DFT results

An O atom (bonded to 2 In and 2 Zn; 2.88 Å from the defect) at an O vacancy holding one H (charge +1; as H on metal; the missing O was bonded to 2 In and 1 Zn; nearest metals Zn at 1.8 Å, In at 2.1 Å, Zn at 2.7 Å, In at 2.7 Å and Zn at 2.9 Å) in non-crystalline In-Zn oxide of metal composition In:Zn = 1:3 was studied in HSE06 on r2SCAN geometries (remark: such values missed their lab check; a learned potential made the glass; includes a lasting rearrangement of the glass), where its ¹⁷O QCC (C_Q) equals -2.65 MHz.

An O atom (bonded to 1 In, 1 Ga and 2 Zn; 2.74 Å from the defect) at interstitial H (charge -1; as H on metal; nearest metals Zn at 1.6 Å, Ga at 1.8 Å, In at 3.0 Å, In at 3.2 Å and Zn at 3.3 Å) in a-InGaZnO (In:Ga:Zn = 2:1:1) was studied in HSE06 on r2SCAN geometries (remark: such values missed their lab check; a learned potential made the glass; usually not the lowest form at this charge), where its ¹⁷O QCC (C_Q) equals 2.49 MHz.

An O atom (bonded to 1 In, 1 Ga and 1 Zn; 2.52 Å from the defect) at an O vacancy holding two H (charge 0; as two H on metals; the missing O was bonded to 3 Ga; nearest metals Ga at 1.8 Å, Ga at 2.0 Å, Ga at 2.4 Å, Ga at 2.8 Å and Zn at 3.2 Å) in a-InGaZnO (In:Ga:Zn = 1:4:1) was studied in r²SCAN (remark: such values missed their lab check; a learned potential made the glass), where its ¹⁷O QCC (C_Q) equals 5.31 MHz and its electric field gradient asymmetry parameter equals 0.43.

Within LAK on r2SCAN geometries, an O atom (bonded to 1 Ga and 2 Zn; 3.78 Å from the defect) at an O vacancy (charge +2; the missing O was bonded to 2 Ga and 1 Zn; nearest metals Ga at 2.2 Å, Zn at 2.3 Å, Ga at 2.6 Å, Zn at 3.0 Å and Ga at 3.3 Å) in amorphous InGaZnO4 of low density (5.24 g/cm³) (remark: such values missed their lab check; a learned potential made the glass; the structure isn't a minimum in HSE06; includes a lasting rearrangement of the glass) is found to have a ¹⁷O QCC (C_Q) of 5.28 MHz.

Within LAK on r2SCAN geometries, an O atom (bonded to 4 Zn; 2.70 Å from the defect) at an O vacancy holding two H (charge 0; as two H on metals; the missing O was bonded to 4 Zn; nearest metals Zn at 1.7 Å, Zn at 1.8 Å, Zn at 2.8 Å, Zn at 2.9 Å and Zn at 3.7 Å) in non-crystalline Ga-Zn oxide of metal composition Ga:Zn = 1:5 (remark: such values missed their lab check; a learned potential made the glass) is found to have a ¹⁷O QCC (C_Q) of 1.30 MHz.

An O atom (bonded to 3 Ga; 3.72 Å from the defect) at an O vacancy (charge 0; the missing O was bonded to 3 Ga; nearest metals Ga at 1.2 Å, Ga at 1.9 Å, Ga at 2.5 Å, Ga at 3.3 Å and Ga at 3.4 Å) in amorphous Ga2O3 was studied in r²SCAN (remark: such values missed their lab check; a learned potential made the glass; includes a lasting rearrangement of the glass), where its ¹⁷O QCC (C_Q) equals 3.26 MHz and its electric field gradient asymmetry parameter equals 0.07.

An O atom (bonded to 1 In and 3 Zn; 3.92 Å from the defect) at interstitial H (charge -1; as a hydroxyl; nearest metals In at 2.2 Å, Zn at 2.4 Å, Zn at 2.5 Å, In at 2.5 Å and In at 2.9 Å) in amorphous In-Ga-Zn oxide (In:Ga:Zn = 5:1:6) was studied in HSE06 on r2SCAN geometries (remark: such values missed their lab check; a learned potential made the glass; metals trap two of the electrons, and in HSE06 such forms are almost never as stable as charge +1; includes a lasting rearrangement of the glass), where its ¹⁷O QCC (C_Q) equals 4.24 MHz.

An O atom (bonded to 1 In and 2 Zn at 1.85 to 2.11 Å) in a-InGaZnO (In:Ga:Zn = 2:1:2) (melt-quench model no. 4, without defects) was studied in r2SCAN with semicore states (remark: such values missed their lab check; a learned potential made the glass), where its ¹⁷O QCC (C_Q) equals 5.26 MHz.

Within HSE06 on r2SCAN geometries, an O atom (bonded to 1 Ga and 2 Zn at 1.86 to 1.98 Å) in a-InGaZnO (In:Ga:Zn = 1:1:4) (melt-quench model no. 1, without defects) (remark: such values missed their lab check; a learned potential made the glass) is found to have a ¹⁷O QCC (C_Q) of 5.40 MHz.

Within LAK on r2SCAN geometries, an O atom (bonded to 1 In and 3 Zn; 3.58 Å from the defect) at interstitial H (charge -1; as H on metal; nearest metals Zn at 1.7 Å, In at 1.9 Å, Zn at 2.3 Å, Zn at 2.9 Å and Ga at 3.1 Å) in a-InGaZnO (In:Ga:Zn = 1:1:2) (remark: such values missed their lab check; a learned potential made the glass; usually not the lowest form at this charge; includes a lasting rearrangement of the glass) is found to have a ¹⁷O QCC (C_Q) of 0.86 MHz.

An O atom (bonded to 1 Ga and 3 Zn; to 1 In, 1 Ga and 2 Zn without the defect; 3.33 Å from the defect) at interstitial H (charge +1; as a hydroxyl; nearest metals Ga at 2.3 Å, Zn at 2.5 Å, In at 2.6 Å, In at 2.9 Å and Ga at 2.9 Å) in a-InGaZnO (In:Ga:Zn = 1:3:6) was studied in r²SCAN (remark: such values missed their lab check; a learned potential made the glass), where its ¹⁷O QCC (C_Q) equals -2.70 MHz and its electric field gradient asymmetry parameter equals 0.45.

Within HSE06 on r2SCAN geometries, an O atom (bonded to 4 In at 2.14 to 2.63 Å) in a-InGaZnO (In:Ga:Zn = 4:1:1) (melt-quench model no. 2, without defects) (remark: such values missed their lab check; a learned potential made the glass) is found to have a ¹⁷O QCC (C_Q) of -1.70 MHz.

An O atom (bonded to 1 In, 1 Ga and 1 Zn at 1.82 to 2.03 Å) in amorphous In-Ga-Zn oxide (In:Ga:Zn = 4:2:3) (defect-free, quenched sample 4) was studied in r²SCAN (remark: such values missed their lab check; a learned potential made the glass), where its ¹⁷O QCC (C_Q) equals 4.44 MHz and its electric field gradient asymmetry parameter equals 0.52.

Within HSE06 on r2SCAN geometries, an O atom (bonded to 2 In and 1 Ga at 1.88 to 2.23 Å) in amorphous In-Ga-Zn oxide (In:Ga:Zn = 2:2:1) (defect-free, quenched sample 1) (remark: such values missed their lab check; a learned potential made the glass; the sign means little, as η is near 1) is found to have a ¹⁷O QCC (C_Q) of -4.44 MHz.

Within HSE06 on r2SCAN geometries, an O atom (bonded to 2 In and 2 Zn; 3.54 Å from the defect) at interstitial H (charge -1; as a hydroxyl; nearest metals In at 2.6 Å, Zn at 2.7 Å, In at 2.7 Å, In at 2.7 Å and Zn at 2.8 Å) in non-crystalline In-Zn oxide of metal composition In:Zn = 2:1 (remark: such values missed their lab check; a learned potential made the glass; it may ionize in a larger cell; metals trap two of the electrons, and in HSE06 such forms are almost never as stable as charge +1; the sign means little, as η is near 1) is found to have a ¹⁷O QCC (C_Q) of -3.00 MHz.

An O atom (bonded to 1 Ga and 2 Zn at 1.84 to 2.02 Å) in a-InGaZnO (In:Ga:Zn = 3:1:2) (melt-quench model no. 3, without defects) was studied in LAK on r2SCAN geometries (remark: such values missed their lab check; a learned potential made the glass), where its ¹⁷O QCC (C_Q) equals -4.29 MHz.